With DD-PBE0 on HSE06 geometries, we obtain for the tantalum–barium complex (Ta_Hf–Ba_Hf) in monoclinic hafnium(IV) oxide (charge -2, spin 1/2, about C1 symmetry, nucleus: Ta with 7 O at 1.94 to 2.35 Å, part of the defect and with the most spin) a N↑ − N↓ in the atom's Voronoi cell of 0.659 electrons.